Calculated properties

Crystal  Case  Theory  Remark  Eigenvalue of A(²⁹Si) closest to zero [MHz]  Intermediate-magnitude principal value of the ²⁹Si hyperfine tensor [MHz]  ²⁹Si A-tensor eigenvalue of greatest magnitude [MHz]
elemental silicon  substitutional Ni (NiSi), charge -1, spin 1/2, about Cs symmetry, nucleus: Si with 4 Si at 2.35 to 2.36 Å, 3.85 Å from the atom with the most spin, mean of 2 alike  DFT-HSE06  not the lowest state that a search found; the ground state is unsure; the isotropic part lacks core polarization  -22.2  -23.7  -33.2